Simulation summary

Calculations on a Zn atom (bonded to 4 O; 3.48 Å from the defect) at an O vacancy holding one H (charge -1; as H on metal; the missing O was bonded to 1 In and 3 Zn; nearest metals Zn at 1.7 Å, Zn at 1.9 Å, Zn at 2.6 Å, In at 3.1 Å and Ga at 3.3 Å) in amorphous InGaZnO4 with DFT-r2SCAN (remark: not checked against measurements; a learned potential made the glass; metals trap two of the electrons, and in HSE06 such forms are almost never as stable as charge +1; without the cell's charged background, about 0.2 eV higher per unit of positive charge; with the core hole its sign may differ) yield an initial-state Zn 1s core-level shift (CLS) from the mean Zn binding energy in the defect-free film of 0.29 eV and an initial-state Zn 1s core-level binding energy shift relative to the same atom in the defect-free structure of 0.08 eV.